At the r2SCAN+U shifted to the HSE06 gap level, Fe3Co2P6TeO24 (No. 1) shows a n(0) of 1.86, an optical dielectric constant of 3.46, a RI at 589 nm of 1.97, a double refraction at long wavelengths of 0.020, a double refraction for 589 nm light of 0.065 and a direct-transition absorption onset at α = 1 × 10⁴ cm⁻¹ of 2.32 eV.
At the r2SCAN+rVV10 shifted to the HSE06 gap level, monoclinic As2Te3 shows a n(0) of 5.39, an optical dielectric constant of 29.1, a RI at 589 nm of 5.76, a double refraction at long wavelengths of 1.399, a double refraction for 589 nm light of 1.186 and a direct-transition absorption onset at α = 1 × 10⁴ cm⁻¹ of 0.90 eV. Experimentally, As2Te3 (phase not stated) has a refractive index of 3.8 (film, wavelength 1-8 um).
According to r2SCAN+rVV10 shifted to the HSE06 gap, C10H10F4N3NbO (No. 9) has a n(0) of 1.82, an optical dielectric constant of 3.30, a RI at 589 nm of 1.88, a double refraction at long wavelengths of 0.188, a double refraction for 589 nm light of 0.237 and a νd of 15.
According to r2SCAN shifted to the HSE06 gap, ScLi3Br4Cl2 (No. 5) has a n(0) of 1.82, an optical dielectric constant of 3.31, a RI at 589 nm of 1.86, a double refraction at long wavelengths of 0.052, a double refraction for 589 nm light of 0.063 and a νd of 28.
At the r2SCAN shifted to the HSE06 gap level, Sr2BaTeO6 (No. 148) shows a n(0) of 1.82, an optical dielectric constant of 3.31, a RI at 589 nm of 1.85, a double refraction at long wavelengths of 0.019, a double refraction for 589 nm light of 0.020 and a νd of 46.
According to r2SCAN+rVV10 shifted to the HSE06 gap, K2GeBr4 (Fdd2) has a n(0) of 1.88, an optical dielectric constant of 3.53, a RI at 589 nm of 1.95, a double refraction at long wavelengths of 0.069, a double refraction for 589 nm light of 0.083 and a νd of 18.
According to r2SCAN+rVV10 shifted to the HSE06 gap, CeLaLi2Se4 (No. 10) has a n(0) of 2.31, an optical dielectric constant of 5.32, a RI at 589 nm of 2.41, a double refraction at long wavelengths of 0.084, a double refraction for 589 nm light of 0.100 and a direct-transition absorption onset at α = 1 × 10⁴ cm⁻¹ of 2.59 eV.
At the r2SCAN shifted to the HSE06 gap level, TiZnSb2O6 (No. 1) shows a n(0) of 2.20, an optical dielectric constant of 4.83, a RI at 589 nm of 2.28, a double refraction at long wavelengths of 0.142, a double refraction for 589 nm light of 0.169 and a νd of 21.
According to r2SCAN+U shifted to the HSE06 gap, NiCu2F8 (No. 14) has a n(0) of 1.93, an optical dielectric constant of 3.71, a RI at 589 nm of 2.20, a double refraction at long wavelengths of 0.533, a double refraction for 589 nm light of 0.755 and a direct-transition absorption onset at α = 1 × 10⁴ cm⁻¹ of 2.30 eV.
According to r2SCAN shifted to the HSE06 gap, ZnKP (No. 194) has a n(0) of 2.60, an optical dielectric constant of 6.75, a RI at 589 nm of 2.97, a double refraction at long wavelengths of 0.636, a double refraction for 589 nm light of 0.955 and a direct-transition absorption onset at α = 1 × 10⁴ cm⁻¹ of 1.72 eV.
At the r2SCAN+rVV10 shifted to the HSE06 gap level, UCl3·7H2O (No. 2) shows a n(0) of 1.62, an optical dielectric constant of 2.63, a RI at 589 nm of 1.65, a double refraction at long wavelengths of 0.044, a double refraction for 589 nm light of 0.054 and a νd of 29.
At the r2SCAN+rVV10 shifted to the HSE06 gap level, C13H9N2O3ReS (No. 2) shows a n(0) of 1.99, an optical dielectric constant of 3.95, a RI at 589 nm of 2.10, a double refraction at long wavelengths of 0.296, a double refraction for 589 nm light of 0.352 and a direct-transition absorption onset at α = 1 × 10⁴ cm⁻¹ of 2.52 eV.
At the r2SCAN shifted to the HSE06 gap level, SrP3N6H (No. 14) shows a n(0) of 1.92, an optical dielectric constant of 3.67, a RI at 589 nm of 1.94, a double refraction at long wavelengths of 0.022, a double refraction for 589 nm light of 0.023 and a νd of 49.
According to r2SCAN shifted to the HSE06 gap, NbY2LiO6 (No. 14) has a n(0) of 2.05, an optical dielectric constant of 4.21, a RI at 589 nm of 2.09, a double refraction at long wavelengths of 0.052, a double refraction for 589 nm light of 0.056 and a νd of 34.
According to r2SCAN+rVV10 shifted to the HSE06 gap, HgP2 (No. 160) has a n(0) of 4.15, an optical dielectric constant of 17.3, a RI at 589 nm of 3.36, a double refraction at long wavelengths of 0.923, a double refraction for 589 nm light of 0.071 and a direct-transition absorption onset at α = 1 × 10⁴ cm⁻¹ of 1.05 eV.
At the r2SCAN+rVV10 shifted to the HSE06 gap level, CdCu2Cs2Br6 (No. 12) shows a n(0) of 1.97, an optical dielectric constant of 3.89, a RI at 589 nm of 2.17, a double refraction at long wavelengths of 0.085, a double refraction for 589 nm light of 0.206 and a direct-transition absorption onset at α = 1 × 10⁴ cm⁻¹ of 2.00 eV.